Simulation summary

Q: What does r²SCAN give for rhombohedral TlAgAl₂Si₂O₈ in No. 146?
A: The net magnetization is 0.0 μ_B/atom.

Task: estimate the r²SCAN result for tetragonal LiNbN₂ in No. 122.
Answer: net magnetization 0.0 μ_B/atom

Q: What does r2SCAN+rVV10 give for cubic ZrOsTe in No. 216?
A: The net magnetization is 0.0 μ_B/atom.

Q: What does r²SCAN give for AlSi3O2N4H in Amm2?
A: The net magnetization is 0.0 μ_B/atom.

Task: estimate the r²SCAN result for tetragonal DyCuAl₃ in No. 107 (remark: 4f moments left out).
Answer: net magnetization 0.0 μ_B/atom

Q: What does r²SCAN give for NaLiCaMgP2 in P3m1?
A: The net magnetization is 0.0 μ_B/atom.

Task: estimate the r2SCANh result for monoclinic CuTa₃O₈ in No. 15.
Answer: net magnetization 0.0 μ_B/atom

Task: estimate the r²SCAN result for cubic Be₃Sc₂Th₃O₁₂ in No. 230.
Answer: net magnetization 0.0 μ_B/atom

Q: What does GGA-PBEsol give for rhombohedral Hf₃Be₄C₅ in No. 166?
A: The net magnetization is 0.0 μ_B/atom.

Task: estimate the r²SCAN result for KLuW2O8 in C2/c.
Answer: net magnetization 0.0 μ_B/atom

Q: What does r²SCAN give for trigonal Mg₃Ga₂Al₂B₈ in No. 164?
A: The net magnetization is 0.0 μ_B/atom.

Q: What does r²SCAN give for TbCuGeH2 in P63/mmc (remark: 4f moments left out)?
A: The net magnetization is 0.0 μ_B/atom.

Q: What does optB86b-vdW give for hexagonal ammonium fluoride?
A: The net magnetization is 0.0 μ_B/atom.

Task: estimate the r²SCAN result for tetragonal Bi₄Ta₁₈O₁₃ in No. 123 (remark: the magnetic order is undecided).
Answer: net magnetization 0.0 μ_B/atom

Q: What does r²SCAN give for orthorhombic BeAu₂SiS₄ in No. 23?
A: The net magnetization is 0.0 μ_B/atom.

Task: estimate the r²SCAN result for triclinic Hg₂ReO₅ in No. 2.
Answer: net magnetization 0.0 μ_B/atom